Calculated properties

Fe1 O6 Sr2 Ta1 (P21/c), (10-1) surface, outermost layer 2 O, subsurface O / r2SCAN+U / surface energy: 1.41 J/m²
As3 Mg2 P1 Sn2 (C2), (001) surface, outermost layer a half-occupied layer of As, subsurface Mg / r2SCAN+rVV10 / surface energy: 0.88 J/m²
YRh3B2 (P6/mmm), (11-21) surface, ending in half a plane of Rh over YRh2B2 / DFT-r2SCAN / surface energy: 1.91 J/m²
Sr2Mn2O5 (Pbam), (010) surface, ending in O over Sr / r2SCAN+U / surface energy: 1.15 J/m²
Al1 Cd1 Sb1 Se1 (R3m), (11-20) surface, outermost layer Al1 Cd1 Sb1 Se1, subsurface Al1 Cd1 Sb1 Se1 / r2SCAN+rVV10 / surface energy: 0.58 J/m²
Ba2YAlO5 (P21/c), (001) surface, ending in O over O and Ba / DFT-r2SCAN / surface energy: 0.95 J/m²
Bi1 In3 S6 (P21/m), (10-1) surface, outermost layer S, subsurface S and In / r2SCAN+rVV10 / surface energy: 0.59 J/m²
Ir2 Ti3 W1 (Cmmm), (110) surface, outermost layer a half-occupied layer of Ti, subsurface Ir, Ti and W / DFT-r2SCAN / surface energy: 2.99 J/m²
YAgSn (P63mc), (10-10) surface, ending in half a plane of Y over AgSn / DFT-r2SCAN / surface energy: 1.43 J/m²
Ba1 O14 P4 Rh2 (P-1), (01-1) surface, outermost layer O (out of RhO), subsurface Rh (out of RhO) and O / DFT-r2SCAN / surface energy: 0.92 J/m²
Ir1 Si3 Y1 (I4mm), (100) surface, outermost layer Ir1 Si3 Y1, subsurface Ir1 Si3 Y1 / DFT-r2SCAN / surface energy: 1.31 J/m²
Nb5 Zr1 (Cmmm), (110) surface, outermost layer a half-occupied layer of Zr, subsurface Nb / DFT-r2SCAN / surface energy: 2.25 J/m²
Cr1 N3 Sr3 (P63/m), (10-10) surface, outermost layer Sr, subsurface N and Sr / DFT-r2SCAN / surface energy: 0.84 J/m²
Mn1 Pt3 Se8 (R-3m), (0001) surface, outermost layer 4 Se, subsurface MnPt3 / r2SCAN+rVV10 / surface energy: 0.17 J/m²
Cr2 Ga1 V3 (P4/mmm), (101) surface, outermost layer 0.5 Cr (out of VCr), subsurface VCr0.5 (out of VCr) and VGa / DFT-r2SCAN / surface energy: 2.42 J/m²
Ge1 Pt3 (C2/m), (001) surface, outermost layer a half-occupied layer of Pt, subsurface Ge / DFT-r2SCAN / surface energy: 1.72 J/m²